compound  space group  theory  remark  result
strontium iridium phosphide Sr₂IrP  P2₁/m  r2SCAN+rVV10  -  states at the Fermi level per eV per atom of its element (Sr 4d) 0.19; states at the Fermi level per eV per atom of its element (Ir 5d) 0.36; states at the Fermi level per eV per atom of its element (P 3p) 0.22
MgAu3  Cmcm  r2SCAN meta-GGA  metallic, and in good metals electrons carry most of the heat  bulk over shear modulus 3.73; longitudinal sound speed 3.41 km/s; transverse sound speed 1.52 km/s; mean sound speed 1.71 km/s; Debye temperature 197 K; minimum lattice thermal conductivity 0.54 W/(m K)
nickel tellurite  Pnma  r2SCAN+U  -  net moment 0.00 μB/atom
YAu₂(SO₄)₄  C2/m  HSE06 hybrid DFT  -  computed band gap 1.98 eV
Nb-Cu compound NbCu₃  Pmmn  r2SCAN meta-GGA  -  elastic constant (C44) 82.7 GPa; elastic constant (C55) 33.3 GPa; elastic constant (C66) 85.4 GPa
Ca-Pt-Sn compound CaPt₂Sn  P6₃/mmc  r2SCAN meta-GGA  -  field gradient Vzz (Ca) -1.39 ×10²¹ V/m²; field gradient's asymmetry (Ca) 0.00; quadrupole coupling size (Ca) 1.37 MHz; highest NQR line (Ca) 0.294 MHz; field gradient Vzz (Sn) 16.7 ×10²¹ V/m²; field gradient's asymmetry (Sn) 0.00
FeSbO2Br  P21  r2SCAN+U+rVV10  -  electron density of states mass 9.7 m_e; effective density of conduction states at 300 K 7.5e+20 per cm³; distance to the next conduction band of its spin 0.07 eV; hole mass 2.6 m_e; hole density of states mass 4.3 m_e; effective density of valence states at 300 K 2.2e+20 per cm³
Sr-Mg-Al compound SrMg₁₆Al₁₂  I4̄3m  r2SCAN meta-GGA  -  bulk modulus 53 GPa